Calculated properties

## Mo2 Nb1 Se2 Te4 (P3m1), neutral Mo-site vacancy (site 2 of 2), 36-atom cell, from the pure elements
r²SCAN+rVV10 results
formation energy: 3.17 eV

## (100) Li1 Na2 P1 Se4 surface (I-4), 3.6 Å film
DFT-HSE06 results
E_vac − E_VBM: 6.10 eV

## Al5 Cu1 Ir1 Ni3 (P4mm)
DFT-PBEsol results
bulk modulus B: 176 GPa

## Fe1 La1 Si3 (I4mm), neutral Fe-site vacancy, 25-atom cell
WC results
average DOS within approximately ±0.4 eV of the Fermi level: 0.439 states/eV per atom

## (11-20) Cd1 Mg1 S2 surface (R3m), 4.1 Å film
HISS results
E_vac − E_VBM: 7.30 eV

## (110) Ni1 Si1 surface (Pmmn), 8.8 Å film
WC results
WF: 4.83 eV
experimental value: Ni1 Si1 (Pnma): work function 4.84 eV (approximate value)

## (10-10) Cd1 Co2 F6 surface (P-31m), 9.0 Å film
DFT-HSE06 results
theoretical bandgap energy: 3.92 eV

## A15 Mo3Ge, Bi-for-Mo substitution, 1 in 24
DFT-HSE06 results
average DOS within approximately ±0.4 eV of the Fermi level: 0.428 states/eV per atom